First-principles data

Formula  Symmetry  Method  Calculated energy gap [eV]
SrFeZr2N4  No. 63  HSE06 hybrid DFT  0.00
C16H8F3NS3  No. 2  HSE06 hybrid DFT  2.43
Rb2ZrTe3O12  R-3m  HSE06 hybrid DFT  3.55
NiU2O6  No. 150  HSE06 hybrid DFT  3.64
LaPtGa2Ge  No. 107  r2SCAN meta-GGA  0.00
BaCr2P2  No. 139  r2SCAN meta-GGA  0.00
CrV2Te2Se4  No. 7  HSE06 hybrid DFT  0.00
Yb2RhIrO6  No. 12  HSE06 hybrid DFT  1.92